Computed values

crystal  system  method  remark  result
tungsten on the gallium site near the interface of a-HfO$_{2}$ on a-InGaZnO$_{4}$  2.8 Å into the a-InGaZnO$_{4}$ from interface 1  HISS  one site in one model; the glass itself may hold the carrier; a lower state of another sort isn't counted  thermodynamic transition level ε(+3/+1) relative to the valence band maximum of amorphous InGaZnO$_{4}$ 3.25 eV
V_Si decorated with H near the a-SiO$_{2}$/a-InGaZnO$_{4}$ interface  1.8 Å into the a-SiO$_{2}$ from interface 1  r²SCAN  one site in one model; includes a wider rearrangement of the stack; the same calculation in HSE06 missed its lab check  thermodynamic transition level ε(+1/-1) relative to the valence band maximum of amorphous InGaZnO$_{4}$ 1.08 eV
N replacing O, plus added F, near the interface of an amorphous Al$_{2}$O$_{3}$ layer on amorphous InGaZnO$_{4}$  6.5 Å into the a-InGaZnO$_{4}$ from interface 1  HISS  one site in one model; a metastable level in HSE06; includes a wider rearrangement of the stack; its depth differs with its charge; the same calculation in HSE06 missed its lab check  thermodynamic transition level ε(+3/+2) relative to the valence band maximum of amorphous InGaZnO$_{4}$ 1.94 eV; thermodynamic transition level ε(-1/-2) relative to the valence band maximum of amorphous InGaZnO$_{4}$ 2.08 eV